* Ga₃Pd₄MnCs (Cm, No. 8): the learned potential PET-OMATPES, at its own relaxed structure and not DFT's volume after relaxation with a machine-learning potential only 20.63 Å^3/atom, formation energy E_f from a purely MLIP-based relaxation -0.395 eV per atom, energy above the hull after geometry optimization with a machine-learning force field alone 185 meV atom⁻¹
* Au₇K₂As₄ (C2, No. 5): the learned potential PET-MAD, at its own relaxed structure and not DFT's volume after relaxation with a machine-learning potential only 27.10 Å^3/atom, formation energy E_f from a purely MLIP-based relaxation -0.221 eV per atom, energy above the hull after geometry optimization with a machine-learning force field alone 32 meV atom⁻¹
* B2H2S3 (P1): a learned potential, which relaxed it where DFT didn't volume after relaxation with a machine-learning potential only 17.34 Å^3/atom, formation energy E_f from a purely MLIP-based relaxation -0.354 eV per atom, energy above the hull after geometry optimization with a machine-learning force field alone 74 meV atom⁻¹
* OsNi₃Eu₂ (P6₃/mmc, No. 194): the learned potential PET-OMATPES, at its own relaxed structure and not DFT's volume after relaxation with a machine-learning potential only 16.56 Å^3/atom, formation energy E_f from a purely MLIP-based relaxation -0.066 eV per atom, energy above the hull after geometry optimization with a machine-learning force field alone 67 meV atom⁻¹
* CaGa2O4 (Pmmn): a learned potential, which relaxed it where DFT didn't volume after relaxation with a machine-learning potential only 11.64 Å^3/atom, formation energy E_f from a purely MLIP-based relaxation -2.589 eV per atom, energy above the hull after geometry optimization with a machine-learning force field alone 23 meV atom⁻¹
* EuB₂OF₆ (P1, No. 1): a learned potential, which relaxed it where DFT didn't volume after relaxation with a machine-learning potential only 11.04 Å^3/atom, formation energy E_f from a purely MLIP-based relaxation -3.393 eV per atom, energy above the hull after geometry optimization with a machine-learning force field alone 26 meV atom⁻¹
* Ga₃KO₅ (R32, No. 155): the learned potential PET-MAD, at its own relaxed structure and not DFT's volume after relaxation with a machine-learning potential only 11.21 Å^3/atom, formation energy E_f from a purely MLIP-based relaxation -2.059 eV per atom, energy above the hull after geometry optimization with a machine-learning force field alone 16 meV atom⁻¹
* LiNaP₂O₆ (P1, No. 1): a learned potential, which relaxed it where DFT didn't volume after relaxation with a machine-learning potential only 12.70 Å^3/atom, formation energy E_f from a purely MLIP-based relaxation -2.510 eV per atom, energy above the hull after geometry optimization with a machine-learning force field alone 50 meV atom⁻¹